Compound; Symmetry; System; Theory; Result
CuGa2Te4; P-42m; substitutional Sb on the Te site, on 1 of 16 sublattice sites; GGA-PBEsol; N(E) within ~0.4 eV of EF 0.373 states/eV per atom
CoSn4; I41/acd; -; HSE06 hybrid DFT; N(E) within ~0.4 eV of EF 0.350 states/eV per atom
MgCrF6; R-3; In substituting for Cr, 1 in 4; GGA-PBEsol; "N(E) within ~0.4 eV of EF 0.378 states/eV per atom; spin polarization ratio near the Fermi energy 100 %; net spin magnetisation per cell 5 μB; largest atomic spin magnetic moment 1.428 μB"
Sc3Rh4Zn; R-3m; Hf substituting for Sc (14-fold site), 1 in 12; TASK; N(E) within ~0.4 eV of EF 0.264 states/eV per atom